Calculated properties

Crystal & Symmetry & Case & Theory & Remark & Result \\
\hline
β-Ga2O3 & C2/m & As on Ga's site, octahedral Ga site, charge +2, no free-carrier scattering, 1e20 defects/cm³, axes b < c < a & PBEsol (partly with r2SCAN force constants) + T-matrix and Boltzmann transport & the same calculation in r2SCAN missed its lab check on dopants that give free carriers; the defect's scattering is probably a little low & lattice thermal conductivity along the a axis at 300 K 11.9 W/(m K); phonon thermal conductivity in the b direction at 300 K 19.5 W/(m K); κ_lat normal to the ab plane at 300 K 15.7 W/(m K) \\
zincblende GeSi & - & Ga-for-Si substitution, modeled as ordered, q = -1 defects at 1E20/cm³, no phonon scattering by electrons or holes & HSE06 (partly with r2SCAN force constants) + T-matrix and Boltzmann transport & the same calculation in r2SCAN missed its lab check on dopants that give free carriers; the real, disordered material conducts heat much less well & LTC at 300 K with the defect modelled solely by its mass difference ΔM 96.0 W/(m K); phonon thermal conductivity at 300 K with defect-induced force-constant changes but no mass difference 108 W/(m K) \\